First-principles data

At the DFT-LDA level, monoclinic CaGeK2S4Sn (space group Cm) (remark: doubtful: it includes the strain energy of another functional's geometry) shows an energy of formation of -1.18 eV per atom.
At the M11-L level, rhombohedral AlNaS2 (space group R3m) shows a computed smallest direct gap of 3.077 eV.
According to PBEsol+D3(BJ), rhombohedral Mg7Se2Te5 (space group R3m) (shear strain of +3.6% between the [11-20] and [0001] directions) has a computed band gap of 1.87 eV.
At the DFT-LDA level, tetragonal AgBr4CoCu (space group I-4) (uniaxially strained by +3% along [110], zero transverse strain) shows a net moment of 0.43 μB per atom.
According to HSE06 hybrid DFT, AlB2-type scandium diboride (biaxial ε∥ = -1.6%, (0001) plane) has a density of states within about 0.2 eV of the Fermi level of 0.225 states/eV per atom, a mean Fermi velocity of 7.434 10⁵ m/s, an energy relative to the unstrained cell of 9.295 meV/atom and a mean in-plane stress, positive in tension of -9.640 GPa.
At the r2SCAN meta-GGA level, trigonal CaF6InV (space group P312) (uniaxial strain ε = -0.75% along [0001]) shows a largest spin moment on one atom of 1.650 μB.
According to M06-SX, Ca3Sc4O9 (space group R-3) has a computed smallest direct gap of 5.567 eV.
According to HSE06 hybrid DFT, Ba3PtO4 (space group I4/mmm) (remark: doubtful) has a mean electron mass of 0.73 electron masses.
At the r²SCAN+D3(BJ) level, monoclinic vanadium pentafluoride (VF5) (space group Cc) (at 1.5 gigapascals) shows a lowest optical phonon at the zone centre (negative if imaginary) of 12.50 cm⁻¹.
At the DFT (PBEsol) level, Sc5FeSe6 (space group P-31m) (on the lattice of Sc5FeTe6) shows a lowest optical phonon at the zone centre (negative if imaginary) of -81.42 cm⁻¹.
According to r2SCAN meta-GGA, antiperovskite Co3InN has a net moment of 0.66 μB per atom.
According to DFT (PBEsol), Ti2Rh2Co3Ni (space group Fmmm) (+2.4% uniaxial strain along [001]) has a volume of 12.1 Å³ per atom.
At the PET-OMAD-S (machine-learned potential) level, tetragonal GaHgS2 (space group I4/mcm) shows an elastic constant C44 of 16.17 GPa, a Poisson's ratio (Hill average) of 0.284, a longitudinal speed of sound in a polycrystal of 3.296 km/s, a transverse speed of sound in a polycrystal of 1.809 km/s and an elastic Debye temperature of 216.4 K.
According to r2SCAN meta-GGA, trigonal C3Ti5V (space group P31m) has a volume of 12.8 Å³ per atom.
According to DFT (PBEsol), rhombohedral Br6Rb3Y (space group R-3) (at the lattice parameters of Rb3ScBr6) has a static permittivity of 6.3.
At the r2SCAN meta-GGA level, orthorhombic PdTa3 (space group Cmmm) (remark: without LO-TO splitting) shows a top optical phonon of 180 cm⁻¹.